Within r2SCAN, YCd3P3 in P6_3/mmc is found to have a mean atomic volume of 23 Å3/atom.
Within r2SCAN, SrPu(BO3)2 in R-3 is found to have a mean atomic volume of 13 Å3/atom.
Within r2SCAN, Zr8C3P2N3 in P-3m1 is found to have a mean atomic volume of 14 Å3/atom.
CaYPdPt in Amm2 was studied in r2SCAN, where its mean atomic volume equals 23 Å3/atom.
Within r2SCAN, Zr6Ga2C in P2_1/c is found to have a mean atomic volume of 20 Å3/atom.
Within r²SCAN+U, Ce6PuO12 in R-3 is found to have a mean atomic volume of 16 Å3/atom.
SrSb2 in Cmm2 was studied in r²SCAN+rVV10, where its mean atomic volume equals 32 Å3/atom.
Sr2CaP4 in Fdd2 was studied in r²SCAN+rVV10, where its mean atomic volume equals 25 Å3/atom.